Simulation summary

1. TiPd2In (Fm-3m, No. 225), (110) surface, 6.7 Å film: optB88-vdW density of states within about 0.2 eV of the Fermi level 0.909 states/eV per atom
2. YNi2CuGa4 (R-3m, No. 166), (10-10) surface, 5.8 Å film: r²SCAN density of states within about 0.2 eV of the Fermi level 0.417 states/eV per atom
3. SrAu2AgAl2 (P-3m1): HSE12s density of states within about 0.2 eV of the Fermi level 0.268 states/eV per atom
4. Sc2ZrGa2, (101) film, about 12 Å thick (on the ordered crystal's own axes), with Sn for the outermost Ga: r²SCAN density of states within about 0.2 eV of the Fermi level 1.021 states/eV per atom